First-principles data

At the rVV10 level, a neutral tellurium vacancy (site 1 of 4) in vanadium telluride VTe2 (P-6m2, No. 187) (Te-rich case, periodic cell with 36 atoms) shows an E_f of 0.83 eV.

According to r2SCAN+rVV10, Al3As4GaIn2Sb2 (P1, No. 1) has a conduction-band effective mass of 0.08 mₑ.

According to HISS, Cd5SSeTe3 (Cm, No. 8) has a calculated VBM–CBM gap of 1.51 eV.

According to HSE06 hybrid DFT, the (11-20) facet of In5NP4 (R3m, No. 160) (6.1 Å thick layer) has a calculated VBM–CBM gap of 1.48 eV.

At the HISS+SOC level, the (010) facet of Cd5S2SeTe2 (Cm, No. 8) (4.3 Å thick layer) shows an ionisation energy of 6.41 eV.

At the DFT (PBEsol) level, Fe4PdPtNi10 (P2/m) shows a density of states within about 0.4 eV of the Fermi energy of 0.895 states/eV per atom, a spin polarization near E_F of -61.66 %, a largest on-site spin moment of 2.924 μB and an energy of mixing ΔE_mix (reference states: Fe2PdNi5 and Fe2PtNi5, both in space group Pbam) of 0.134 meV atom⁻¹.

According to DFT (PBEsol), the (100) facet of intermetallic Fe3Pt (I4/mmm, No. 139) (3.7 Å thick layer) has a surface energy σ of 2.54 J/m^2.

According to r2SCAN meta-GGA, the zirconium selenide Zr5Se4 (I4/m, No. 87) has a ΔH_f of -1.29 eV/atom.

At the PBEsol+DMFT level, the (0001) facet of intermetallic Ni3Fe (P6_3/mmc, No. 194) (8.0 Å thick layer) shows a calculated VBM–CBM gap of 0.00 eV.

At the DFT (PBEsol) level, intermetallic Ca2Au2Zn (P4/mbm, No. 127) shows a density of states within about 0.2 eV of the Fermi energy of 0.517 states/eV per atom.

At the r2SCAN meta-GGA level, a 2D sheet of F2O6P2Ti (P-3m1, No. 164) (2 ML) shows a hole effective mass m_h* harmonically averaged over directions of 1.288 mₑ.

According to HSE06 hybrid DFT, the (100) facet of BrCsHgI2 (P2_1/m, No. 11) (7.8 Å thick layer) has an average nearest-neighbor distance ⟨d_NN⟩ of 2.881 Å, a film thickness measured between the outermost atomic centers of 6.768 Å and a minimum nearest-neighbour distance of 2.682 Å.

At the MGGAC level, the (110) facet of intermetallic ZrRhAu (I4mm, No. 107) (12.1 Å thick layer) shows a calculated VBM–CBM gap of 0.00 eV.

According to HLE16, the (010) facet of Hg2MgSSe2 (Cmc2_1, No. 36) (10.9 Å thick layer) has a calculated VBM–CBM gap of 1.87 eV.

At the DFT (PBEsol) level, the (10-11) facet of AlB2-type B2Cr (5.8 Å thick layer) shows a net spin moment of 0.00 μB/atom.

According to rVV10, a sheet of ScInS3 (P21/m) (2 layers) has an EA of 4.87 eV.